r2SCAN meta-GGA gives NaLiS₂O₇ (P1) a net magnetization of 0.0 Bohr magnetons per atom.

r2SCAN meta-GGA predicts that Ta₃C₂N (P-3m1) has a net magnetization of 0.0 Bohr magnetons per atom.

DFT (PBE) predicts that I (I4/mmm) has a net magnetization of 0.0 Bohr magnetons per atom.

rev-vdW-DF2 predicts that HfBeC (P6₃/mmc) has a net magnetization of 0.0 Bohr magnetons per atom.

r²SCAN+rVV10 gives Y₂SnSe₅ (I4/mmm) a net magnetization of 0.0 Bohr magnetons per atom.

r²SCAN+rVV10 predicts that BaCr₂P₂ (I4/mmm) has a net magnetization of 0.0 Bohr magnetons per atom.

r2SCAN meta-GGA predicts that NaLaRu₂O₆ (R32) has a net magnetization of 0.4 Bohr magnetons per atom.

r2SCAN meta-GGA gives RbLuF₄ (P2₁/m) a net magnetization of 0.0 Bohr magnetons per atom.

r2SCAN meta-GGA predicts that Zr₆Cu₁₆Al₇ (Fm-3m) has a net magnetization of 0.0 Bohr magnetons per atom.

DFT (PBE) predicts that ZrNi₃ (Pmmn) has a net magnetization of 0.0 Bohr magnetons per atom.

r²SCAN+rVV10 gives Cu₂MnTe₂ (R-3m) a net magnetization of 0.0 Bohr magnetons per atom.

r2SCAN meta-GGA predicts that MnCrTe₂I (Pnma) has a net magnetization of 1.6 Bohr magnetons per atom.